{"compound": "amorphous InGaZnO4 of low density (5.24 g/cm³)", "system": "O atom (bonded to 1 In and 3 Zn; 2.81 Å from the defect) at an O vacancy (charge +2; the missing O was bonded to 1 In, 1 Ga and 1 Zn; nearest metals In at 1.8 Å, Zn at 2.1 Å, Ga at 2.5 Å, Zn at 2.8 Å and Zn at 3.1 Å)", "method": "LAK on r2SCAN geometries", "remark": "such values missed their lab check; a learned potential made the glass; includes a lasting rearrangement of the glass", "quadrupole coupling C_Q of ¹⁷O [MHz]": 1.65}
{"compound": "asymmetric Σ11 CSL [11̄0] tilt boundary joining the (771̄) and (5̄5̄7) planes of two fcc rhodium grains", "method": "r2SCAN", "radius of the largest interstitial hole, to the nearest nucleus [Å]": 2.11}
{"compound": "amorphous 1:1:2 indium-gallium-zinc oxide", "system": "O atom (bonded to 1 In, 1 Ga and 2 Zn; 3.79 Å from the defect) at an O vacancy holding one H (charge -1; as H on metal; the missing O was bonded to 2 In and 2 Zn; nearest metals Zn at 1.6 Å, In at 1.9 Å, Zn at 2.3 Å, In at 2.8 Å and Zn at 3.5 Å)", "method": "HSE06 on r2SCAN geometries", "remark": "such values missed their lab check; a learned potential made the glass; metals trap two of the electrons, and in HSE06 such forms are almost never as stable as charge +1", "quadrupole coupling C_Q of ¹⁷O [MHz]": 3.72}
{"compound": "Sn_S substitutional impurity in unsupported 2D penta-PdS₂", "method": "dielectric-dependent range-separated hybrid r2SCAN", "remark": "such values missed their lab check", "transition level above valence band (+1/0) [eV]": 0.13, "transition level below conduction band (+1/0) [eV]": 2.63, "transition level relative to the vacuum level (+1/0) [eV]": -6.40, "transition level above valence band (0/-1) [eV]": 2.02, "transition level below conduction band (0/-1) [eV]": 0.73, "transition level relative to the vacuum level (0/-1) [eV]": -4.50}
{"compound": "the reaction NH2* + NH* → NH3* + N* on Mo/N-terminated β-Mo2N(001)", "method": "harmonic transition-state theory on rev-vdW-DF2", "remark": "this method missed its lab check on barriers", "log10 of the forward rate constant in s⁻¹ (200 °C, per site at unit coverages)": 3.3, "log10 of the forward rate constant in s⁻¹ (300 °C, per site at unit coverages)": 5.0, "log10 of the forward rate constant in s⁻¹ (400 °C, per site at unit coverages)": 6.2}
{"compound": "amorphous 1:2:1 indium-gallium-zinc oxide", "system": "Zn atom (bonded to 4 O; 3.44 Å from the defect) at an O vacancy (charge +2; the missing O was bonded to 1 In, 1 Ga and 1 Zn; nearest metals Zn at 2.1 Å, Ga at 2.7 Å, In at 2.9 Å, Zn at 3.4 Å and Ga at 3.5 Å)", "method": "r2SCAN", "remark": "such values missed their lab check; a learned potential made the glass; includes a lasting rearrangement of the glass", "quadrupole coupling C_Q of ⁶⁷Zn [MHz]": 17.4, "field-gradient asymmetry η": 0.49}
{"compound": "surface obtained from bare rutile TiO₂(110) by removing 1.7 O per nm² and incorporating 2 Cl for every O lost", "system": "A = 1.15 nm² per surface cell", "method": "r2SCAN+rVV10", "remark": "a rebuilt layer, which a real surface needn't reach; sensitive to the slab's thickness", "mean Bader charge before the modification (surface Ti bonded to 1 Cl of the added atoms) [e]": 2.33, "mean Bader charge after the modification (surface Ti bonded to 1 Cl of the added atoms) [e]": 2.30, "mean length of the intact back bonds to O before the modification (surface Ti bonded to 1 Cl of the added atoms) [Å]": 1.979, "mean length of the intact back bonds to O after the modification (surface Ti bonded to 1 Cl of the added atoms) [Å]": 1.959}
{"compound": "gaseous MoCpMe(CO)", "system": "name: carbonyl(cyclopentadienyl)(methyl)molybdenum", "method": "r2SCAN-D4//ωB97X-D3(BJ)", "remark": "not checked against measurements", "anion vertical detachment energy [eV]": 1.47}
{"compound": "bare monoclinic HfO2(-111)", "system": "F atom (in F3Si; bonded to Si; one of 2 alike) of reacted SiF4 (split into F3Si (on Hf and O) and F (on Hf)), coverage 0.76 per nm²", "method": "PBEsol ΔSCF on r2SCAN+rVV10 geometries", "remark": "not checked against measurements; other products may be lower", "core-level F 1s binding-energy shift (relative to F bonded to Si in gaseous SiF4) [eV]": -1.88}
{"compound": "gas-phase dissociative ionization e⁻ + ZrMeCl2 → ZrMeCl + Cl⁺ + 2 e⁻", "method": "ωB97M-V//ωB97X-D3(BJ)", "remark": "not checked against measurements; a ground state's spin is unsure", "thermochemical threshold energy at 0 K [eV]": 18.39}
{"compound": "hydroxylated hexagonal La2O3(0001), with 10.0 OH per nm²", "system": "etch step *La + *OH + HBr(g) → *La-Br + H2O(g) (HBr turning OH into H2O), 1.20 nm² cell", "method": "r2SCAN+rVV10", "remark": "not checked against measurements; a higher saddle may lie on the way; a lower path may exist; the saddle covers only a later part of the step; the saddle may be that of another motion; the surface has many forms, and lower ones may exist; the surface is metastable, as it has a lower form", "activation barrier (from the start of the path) [eV]": 0.76, "transition-state energy (relative to the separated reactants) [eV]": -1.51}
{"compound": "Al(CH₃)₂Cl(a) → Al(CH₃)₂(a) + Cl(a) on RhAl(110)-Al/Rh", "method": "harmonic transition-state theory on optB88-vdW//rev-vdW-DF2", "remark": "the same calculation in rev-vdW-DF2 missed its lab check on barriers", "log10 of the forward rate constant in s⁻¹ (200 °C)": 11.7, "log10 of the forward rate constant in s⁻¹ (300 °C)": 11.9, "log10 of the forward rate constant in s⁻¹ (400 °C)": 12.1, "log10 of the backward rate constant in s⁻¹ (300 °C, per site at unit coverages)": 12.5, "log10 of the reaction probability per collision from the gas (300 °C)": 0.0}